monoclinic LiAlSiGeO6 in P2, +1% biaxial strain in (010), no Poisson relaxation by evGW0@r2SCAN => theoretical minimum direct band gap 8.054 eV
CBrN in P4/nmm, at 1.5 GPa by HSE06+D3 => theoretical minimum direct band gap 6.821 eV
orthorhombic barium strontium rhodium hydride BaSrRhH5 in Imm2 by HSE06 (remark: doubtful) => directional harmonic mean hole mass ⟨1/mh*⟩⁻¹ 1.814 m_0
trigonal La6TiNbBi10 intermetallic in P-31m, +1% isotropic strain within the (0001) plane by PBEsol (remark: doubtful) => strain-induced change in total energy 1.411 meV per atom